Computed values

atomic H adsorbed on Ge(100)-(2×1), with one SH and one H on each dimer, and every SH on the same side of the row, coverage 0.78 per nm² by r2SCAN+rVV10 (remark: a bond of the surface opens) => shortest H(adsorbate)-Ge(surface) bond length 1.54 Å